RPBE on rescaled r²SCAN geometries gives vacancy-trapped phosphorus in aluminum (Al) (Fm-3m) (P in 12-fold Al coordination) (remark: not checked against measurements) a binding energy of interstitial P to the vacancy (positive if they attract, without zero-point energy) of 2.22 eV and a binding energy of interstitial P to the vacancy (positive if they attract, with zero-point energy from r2SCAN) of 2.26 eV.